HSE06 run on rock salt PbSe, Si interstitial defect finished: d_min(Si–Se), q = +4 = 2.29 Å, d_min(Si–Se), q = +2 = 2.30 Å
HSE06 run on MgZn7Se8 [F-43m], Se-site Si, site 16e of an ordered alloy, 4 Zn neighbours, ⟨d⟩ = 2.47 Å finished: d_min(Si–Se), q = +4 = 2.41 Å, off-centre displacement of the Si atom at charge +4 = 2.08 Å, d_min(Si–Zn), q = +2 = 2.32 Å, off-centre displacement of the Si atom at charge +2 = 1.52 Å, d_min(Si–Zn), q = 0 = 2.35 Å, off-centre displacement of the Si atom at charge 0 = 0.11 Å